DFT results

Compound, Space group, Case, Method, Remark, Ionization potential [eV]
trigonal Cd2HgS3 (11-20), #156, 8.3 Å thick, WC, -, 5.83
orthorhombic Rb2MgHF3 (100), #71, 10.1 Å thick, DFT-r2SCAN, -, 4.79
monoclinic CuGaSTe (010), #9, 12.0 Å thick, DFT-HSE06, -, 5.74
monoclinic Hf2ZrSn2S10, #8, "2D sheet, 1L", GAM, -, 6.70
trigonal CdZn2S3 (10-10), #157, 5.8 Å thick, DFT-HSE06, -, 6.63
rhombohedral Mg4SeTe3 (11-20), #160, 8.9 Å thick, DFT-HSE06, -, 6.42
trigonal Ga3AlP2Sb2 (11-20), #156, 8.2 Å thick, DFT-r2SCAN, -, 5.22
monoclinic MgSnZn2O4 (010), #8, 8.4 Å thick, HSE12, "doubtful: the cells may differ in a second way, such as a distortion that only some of them made, so their differences needn't come from the stated change", 4.70
ZrSnS2Se2, C2/m, "sheet, 1 layer", r²SCAN+D3(BJ), -, 6.53
orthorhombic SiTe, #36, "2D sheet, 3L", optPBE-vdW, -, 4.68
cubic CaTiF6 (001), #225, 4.1 Å thick, DFT-PBEsol, -, 8.98
Ag3PSe4, Pmn21, "(100) surface, 3.9 Å film", HSE12, -, 6.08
tetragonal Rb2CdF4 (001), #139, 13.8 Å thick, DFT-HSE06, -, 7.02
monoclinic Pb5HgTe6 (010), #12, 20.3 Å thick, HISS, -, 5.00
hexagonal Sc2PBi (11-20), #194, 3.8 Å thick, HSEsol+SOC, doubtful: this k-mesh is coarse for a metal, 5.65
NbOBr2, -, "In substituting for Nb in a sheet, 1 in 8", DFT-HSE06, -, 6.21
HfSn4S9Se, -, "neutral Se-on-S antisite (site 3 of 9) in a sheet, 30-atom cell", DFT-HSE06, -, 6.79
MgSbSe2I, C2/m, "(100) surface, 6.6 Å film", DFT-PBEsol, -, 5.42
BaZn2Sb2, Pnma, "(010) surface, 4.5 Å film", DFT-r2SCAN, -, 4.17
monoclinic ZnAs2 (001), #14, 11.7 Å thick, HSE12, -, 5.47
rhombohedral Ga5N2PAs2 (11-20), #160, 5.5 Å thick, HSEsol, doubtful: the cell's symmetry or starting geometry may have kept it from a lower structure, 5.58
monoclinic In3BAs2Sb2 (010), #8, 8.4 Å thick, DFT-r2SCAN, -, 4.92
orthorhombic WMoS3Se, #26, "2D sheet, 2L", mTASK, doubtful, 5.77
monoclinic Y2LuScO6 (010), #14, 10.9 Å thick, DFT-HSE06, -, 6.38
hexagonal SrAl2As2 (11-20), #194, 8.0 Å thick, DFT (LDA), -, 3.68
Sn3S4Se2, -, "neutral V_Sn in a sheet, supercell size: 36 atoms", MS-PBEl, doubtful, 6.00
KMnF4, P21/c, "(010) surface, 11.5 Å film", BEEF-vdW, -, 5.65
EuTiO3Cl, -, "(100) film, about 9 Å thick", DFT-r2SCAN, -, 6.02
trigonal Sr2MgS3 (10-10), #164, 3.5 Å thick, DFT (LDA), -, 3.48
orthorhombic Ba4AsBr5 (100), #71, 9.7 Å thick, vdW-DF3-opt1, -, 3.37
wurtzite-derived BeSiN2 (010), -, 14.4 Å thick, HSE12s, -, 7.32
monoclinic Zn2Sn2GeO8 (100), #12, 15.6 Å thick, DFT-r2SCAN, -, 7.56